Calculated properties

rhombohedral Zr2PS2 in R-3m, No. 166
functional: BEEF-vdW
bulk elastic modulus: 36 GPa

hexagonal Hf4C2SbAs in P-6m2, No. 187, (11-20) surface, 6.7 Å thin film
functional: r2SCAN
avg. NN distance r_NN: 2.338 angstrom
distance between the top and bottom atomic planes of the slab: 5.713 angstrom
shortest interatomic contact: 2.167 angstrom

orthorhombic Ni2Cu2AlIn2 in Amm2, No. 38
functional: PBEsol
enthalpy of formation: -0.1 eV atom⁻¹

orthorhombic Cu2NiO3 in Pmmn, No. 59, (100) surface, 5.9 Å thin film
functional: HSE06
remark: not the ground state; doubtful
computed bandgap: 0.6 eV

tetragonal Ni5Cu in P4/mmm, No. 123, (110) surface, 5.2 Å thin film
functional: PBEsol+DMFT
max. long-lived d moment (PM state): 0.715 μ_B
maximum instantaneous local moment of a d shell: 1.040 μ_B
mass enhancement factor: 5.438

TiRu2Si, (110)-oriented film, film thickness ~15 Å
functional: WC
work function Φ: 4.2 eV

monoclinic ordered Mg0.4Cd0.4Hg0.2Te in Cm, No. 8
functional: r2SCAN
a: 7.974 angstrom
b-axis lattice constant: 23.09 angstrom
cell length c: 4.624 angstrom

monoclinic NbAsTe in C2/m, No. 12, substitutional molybdenum impurity at the niobium site, site fraction 1/10
functional: PBEsol
density of states within about 0.4 eV of the Fermi energy: 0.681 states/eV per atom

KBiSSe in R3m
functional: HSE06
a: 4.196 angstrom
cell length c: 22.73 angstrom

tetragonal RuNi8 in I4/mmm, No. 139, (100) surface, 11.2 Å thin film
functional: r2SCAN
net magnetization: 0.9 μB per atom

FeBi2 in I4/mcm, (101) surface, 4.4 Å film
functional: r2SCAN
net magnetization: 1.0 μB per atom

monoclinic Zr6N in C2/m, No. 12, substitutional carbon impurity at the nitrogen site, site fraction 1/4
functional: MACE-MPA-0 (machine-learned potential)
substitution energy: 2.2 eV